| Crystal | Space group | Case | Theory | Mean atomic volume [Å3/atom] |
|---|---|---|---|---|
| InGa5BAs7 | R3m | -3% uniaxial deformation along [0001] | HISS | 21.5 |